DFT results

We ran r2SCAN on C substituting for N (site 1 of 2) in β-Si3N4 (space group P63/m) (1 in 16) and found that its theoretical largest energy gap near the Fermi level is 2.573 eV and its theoretical energy separation between the highest filled and lowest empty states is 1.181 eV. In the lab, undoped Si3N4 (amorphous) shows a band gap of 5.0 eV (approximate value). We ran PBE on the (100) surface plane of hafnium zirconate (space group Pmmn) (thickness t = 5.4 Å) and found that its specific surface energy is 1.65 J/m². When a sheet of In2TeSe (space group P63mc) (1 layer) is calculated with r2SCAN+D3(BJ), the average nearest-neighbor distance is 2.742 angstrom, the out-of-plane distance between the outermost atoms is 5.433 angstrom and the cell length a is 4.167 angstrom. When Si substituting for Al (10-fold site) in CaCoAuAl9 (space group P-6m2) (1 in 18) is calculated with PBEsol, the average DOS within approximately ±0.4 eV of the Fermi level is 0.393 states/eV per atom. When the (11-20) surface plane of AlGaP2 (space group P3m1) (thickness t = 7.8 Å) is calculated with HSE06@PBE, the valence band maximum below the vacuum level is 6.15 eV. When a sheet of Bi5SbSeTe8 (space group Cm) (1 layer) is calculated with PBE+D3, the valence band maximum below the vacuum level is 5.20 eV. We ran HSEsol on the (001) surface plane of cubic stannous telluride (thickness t = 12.8 Å) (remark: doubtful: the step to a band edge, which was taken from another method's bands, may not hold here) and found that its CBM depth below vacuum is 3.60 eV. Measurements on SnTe (cubic, Fm-3m) find an electron affinity of 4.5 eV (298 K). When CaAs2O6 (space group P-31m) is calculated with PBE+D3, the formation energy is -1.66 eV per atom. We ran PBEsol on the (100) surface plane of Pb3STe2 (space group I4/mmm) (thickness t = 8.9 Å) and found that its average nearest-neighbor distance is 2.925 angstrom, its film thickness (nucleus to nucleus) is 7.258 angstrom and its min. internuclear distance is 2.782 angstrom. When a (100) film of magnesium difluoride (t ≈ 9 Å, outermost F atoms replaced with Cl) is calculated with PBE, the theoretical direct band gap is 3.366 eV. We ran PBE on S_N (next to 4 Al) in Al2Ga3InN6 (space group P3m1) (substitution level 1/18) and found that its cell length a is 3.286 angstrom, its c-axis length is 16.12 angstrom, its ⟨dNN⟩ (dopant site, 4-fold coordination) is 2.320 angstrom and its relative variation of the volume per atom is 4.170 %. We ran PBE+D3(BJ) on neutral V_P in gallium monophosphide (32-atom host supercell, P-rich regime) and found that its formation energy E_f is 3.60 eV. We ran PBE on the (100) surface of Hf5NbN6 (space group C2/m) (14.2 Å film) (remark: doubtful: it includes the strain energy of another functional's geometry) and found that its specific surface energy is 2.79 J/m². When a sheet of 2H-tungsten(IV) telluride (N = 2 layers) is calculated with rev-vdW-DF2, the energy of cleavage is 0.38 J/m². We ran PBE on the (11-20) surface of K4ZnP2 (space group R-3m) (14.1 Å film) and found that its CBM depth below vacuum is 2.31 eV. We ran WC on the (10-10) surface plane of hexagonal cadmium(II) selenide (thickness t = 15.2 Å) and found that its theoretical direct band gap is 0.974 eV. In the lab, bulk CdSe (α, P63mc) shows a band gap of 1.74 eV (298 K).